DFT results

Q: What does PBEsol give for orthorhombic Nb₂O₅ (Pmm2) (-1.6% equibiaxial strain in (010))?
A: The half-trace of the in-plane stress tensor (compression negative) is -7.852 GPa.

Q: What does MACE-MPA-0+D3(BJ) (machine-learned potential) give for monoclinic MgCd₂ZnS₄ (Cm)?
A: The volume per atom is 23 Å^3/atom.

Q: What does PBE+D4 give for trigonal Cd₂SSe (P3m1) (+0.75% equibiaxial strain in (0001))?
A: The strain energy is 0.755 meV/atom and the half-trace of the in-plane stress tensor (compression negative) is 0.617 GPa.

Q: What does r2SCAN give for orthorhombic TiMoGeSi₃ (Amm2)?
A: The crystal density is 5.894 g/cm3, the ⟨dNN⟩ is 2.629 Å, the length of lattice vector a is 4.581 Å, the unit-cell edge length b is 4.598 Å, the lattice parameter c is 8.043 Å and the mean bond length between the Ti site and its 10 nearest neighbours is 2.656 Å.